DFT results

According to HSE06, the (0 0 1) facet of Au2Ag8Zn in No. 12 (film thickness 12.3 Å) has a work function of 4.2 eV.
At the MS1 level, the (1 0 0) facet of InAl8 in No. 139 (film thickness 8.8 Å) shows a density of states within about 0.2 eV of the Fermi level of 0.362 states/eV per atom.
According to PET-MAD-S 1.6 (machine-learned potential), Zr5Mo in P4/mmm has a volume of 22 Å³/atom.
At the vdW-DF2 level, the (0 1 0) facet of V2CuGa in No. 11 (film thickness 9.4 Å) shows a density of states within about 0.2 eV of the Fermi level of 0.783 states/eV per atom.
According to r2SCAN, a neutral vacancy on the Cu sublattice (site 3 of 5) in AgCu9 in No. 47 (40 atoms/cell) has a density of states within about 0.4 eV of the Fermi level of 0.284 states/eV per atom.
According to HSE06, a neutral P-on-In antisite defect in ordered In0.8Ga0.2P in No. 82 (30 atoms/cell) has a calculated widest gap near the Fermi level of 0.829 eV and a calculated gap between filled and empty levels of 0.829 eV. Experiment gives undoped In0.8Ga0.2P (alloy, F-43m) a band gap of 1.54 eV (single crystal, 300 K, direct, absorption).
According to HSE06, CaMg5Ag2 in No. 71 (remark: doubtful: it includes the strain energy of another functional's geometry) has an energy of formation of -0.1 eV/atom.
According to PBEsol, SrPt2ZnGe in No. 119 has a volume of 20 Å³/atom.
According to r2SCAN, the (0 1 0) facet of RhZn2Ga in No. 11 (film thickness 6.2 Å) has a mean distance to the nearest neighbour of 2.568 Å, a distance between the film's outermost nuclei of 4.854 Å and a shortest distance between two atoms of 2.497 Å.
According to PBEsol, the (11-20) facet of UB2 in No. 191 (film thickness 10.7 Å) has a surface energy of 3.4 J/m2.
According to r2SCAN, the (0 1 0) facet of ordered Mg0.25Cd0.75Te in No. 8 (film thickness 4.6 Å) has a calculated smallest direct gap of 2.852 eV.
According to r2SCAN, P substituting for Te (site 2 of 3) in Sb4Te3 in C2/m (1 in 18) (remark: doubtful: it includes the strain energy of another functional's geometry) has a substitution energy of 0.8 eV.
According to OFR2, Sr2BaCd3Pb2Te8 in C2/m (remark: doubtful: it includes the strain energy of another functional's geometry) has an energy of formation of -0.9 eV/atom.
At the BEEF-vdW level, the (10-10) facet of ZrTi5 in No. 189 (film thickness 4.4 Å) shows a work function of 3.5 eV.
At the LDA level, the (1 0 0) facet of HfPdCuSi2 in No. 119 (film thickness 5.6 Å) shows a work function of 4.7 eV.
At the HSE06 level, Sb substituting for P in Nb5Si2P in No. 69 (1 out of 4) shows a density of states within about 0.4 eV of the Fermi level of 0.420 states/eV per atom.